Computed values

formula	case	method	remark	log10 of the Eyring rate per bond in s⁻¹ (80 °C, 1 mol/L of etchant)
Hf–O bond cleavage in Hf(OH)$_{3}$-OHf(OH)$_{3}$ (a cluster model of HfO$_{2}$) by HF in aqueous solution	2 further explicit waters, etchant at 1 mol/L, a path on which the metal first binds the new group	ωB97M-V/C-PCM//B3LYP-D4	this method missed its lab check; the change with temperature is unreliable; the metal has fewer neighbors than in many solids, so may react far more easily than its film; the metal may hold too few waters; ωB97M-V's barriers on metals are below measured ones; forms with a further bridge, which can be much lower, were left out	1.1
Si–Ge bond oxidation in Si(GeH$_{3}$)(OH)$_{2}$-GeH$_{3}$ (SiGe model cluster) by aqueous HO$_{2}$⁻	4 further explicit waters, etchant at 1 mol/L, multistep oxidation	ωB97M-V/C-PCM//B3LYP-D4	this method missed its lab check; the change with temperature is unreliable; ωB97M-V's barriers for Ge and SiGe are far above those from measured etch rates	7.4